r²SCAN+rVV10 predicts that the etch step (*Si)SiF3 + HF(g) → *SiH + SiF4(g) (HF breaking the last Si-Si back bond; once the site has reacted with 2 HF) on H-terminated Si0.5Ge0.5(100)-(2×1) with one H per dimer atom (on the Si atom starting with three Si–F bonds (1.58, 1.59, 1.59 Å) and one Si–Si bond (2.33 Å), rupture of the 2.33 Å bond, 1.22 nm² per cell) (remark: one random arrangement of the alloy) has a change Δp in the outward component of the cell's electric dipole moment from the starting surface to the activated complex of -0.08 e Å, a q_Hirshfeld(reacting F, TS) of -0.11 e and a q_Hirshfeld(reacting H, TS) of 0.05 e.
HSE06 predicts that the point defect Cu_Ga in beta-Ga2O3 (C2/m) (charge +1, spin 3/2, on the Ga site with 6 O at a mean 2.00 Å, about Cs symmetry, nucleus: O with 3 Ga at 1.88 to 2.10 Å and 1 Cu at 1.94 Å, 1.94 Å from the atom with the most spin) has a ¹⁷O principal hyperfine coupling constant (smallest in magnitude) of -7.91 MHz, a ¹⁷O principal hyperfine coupling constant (middle by magnitude) of -7.97 MHz, an oxygen-17 hyperfine interaction tensor eigenvalue farthest from zero of -43.2 MHz and a core contribution to the ¹⁷O Fermi contact term of 9.61 MHz.